When YMg2AgAu4 [R-3m] is calculated with r2SCAN meta-GGA, the mean Bader atomic volume of yttrium is 15.1 Å^3, the mean Bader atomic volume of magnesium is 6.1 Å^3, the mean Bader atomic volume of silver is 17.3 Å^3 and the mean Bader atomic volume of gold is 27.7 Å^3.
We ran r2SCAN meta-GGA on Al3ZnPd4Y2 [P-4m2] and found that its mean Bader atomic volume of yttrium is 16.2 Å^3, its mean Bader atomic volume of palladium is 27.0 Å^3, its mean Bader atomic volume of zinc is 15.3 Å^3 and its mean Bader atomic volume of aluminum is 9.3 Å^3.
When CaCu5-type YFe5 [P6/mmm] is calculated with r2SCAN meta-GGA, the mean Bader atomic volume of yttrium is 15.0 Å^3 and the mean Bader atomic volume of iron is 15.0 Å^3.
We ran r2SCAN meta-GGA on Ru19Yb5P12 [P-62m] and found that its mean Bader atomic volume of ytterbium is 14.1 Å^3, its mean Bader atomic volume of ruthenium is 15.4 Å^3 and its mean Bader atomic volume of phosphorus is 13.8 Å^3.
When InNiLa2 [P4/mmm] is calculated with r2SCAN meta-GGA, the mean Bader atomic volume of lanthanum is 24.2 Å^3, the mean Bader atomic volume of nickel is 22.7 Å^3 and the mean Bader atomic volume of indium is 34.1 Å^3.
We ran r2SCAN meta-GGA on AuAg2Ca [P2_1/c] and found that its mean Bader atomic volume of calcium is 13.9 Å^3, its mean Bader atomic volume of silver is 21.8 Å^3 and its mean Bader atomic volume of gold is 26.9 Å^3.
We ran r2SCAN+U on CrBiCa2O6 [P2_1/m] and found that its mean Bader atomic volume of calcium is 11.5 Å^3, its mean Bader atomic volume of chromium is 8.0 Å^3, its mean Bader atomic volume of bismuth is 12.1 Å^3 and its mean Bader atomic volume of oxygen is 13.2 Å^3.
We ran r2SCAN+rVV10 on CsNa2PSe4 [I-42m] and found that its mean Bader atomic volume of cesium is 37.2 Å^3, its mean Bader atomic volume of sodium is 11.3 Å^3, its mean Bader atomic volume of phosphorus is 15.0 Å^3 and its mean Bader atomic volume of selenium is 42.0 Å^3.
When Pt4PdSr2Sb3 [P-4m2] is calculated with r2SCAN meta-GGA, the mean Bader atomic volume of strontium is 18.7 Å^3, the mean Bader atomic volume of palladium is 19.8 Å^3, the mean Bader atomic volume of platinum is 25.0 Å^3 and the mean Bader atomic volume of antimony is 22.2 Å^3.
We ran r2SCAN meta-GGA on AlMg3Ca4 [P4/mmm] and found that its mean Bader atomic volume of calcium is 17.5 Å^3, its mean Bader atomic volume of magnesium is 41.6 Å^3 and its mean Bader atomic volume of aluminum is 43.2 Å^3.
When PbTlGeTe3 [P2_1/m] is calculated with r2SCAN+rVV10, the mean Bader atomic volume of thallium is 32.9 Å^3, the mean Bader atomic volume of lead is 27.8 Å^3, the mean Bader atomic volume of germanium is 20.4 Å^3 and the mean Bader atomic volume of tellurium is 39.9 Å^3.
When Bi4PtPd15 [P4/mmm] is calculated with r2SCAN meta-GGA, the mean Bader atomic volume of palladium is 16.2 Å^3, the mean Bader atomic volume of platinum is 17.8 Å^3 and the mean Bader atomic volume of bismuth is 18.6 Å^3.